Compound & Case & Theory & Remark & (+2/+1) charge transition level above the VBM of 4H-SiC [eV] \\
\hline
B_C–H complex near the interface between SiO₂ and the polar faces of 4H-SiC & 1.3 Å into the 4H-SiC from its (0001) silicon-face interface with SiO₂ (interface 1) & r2SCAN & one site in one model; one charge is only metastable; includes a wider rearrangement of the stack; its depth differs with its charge; the same calculation in HSE06 missed its lab check & -1.82 \\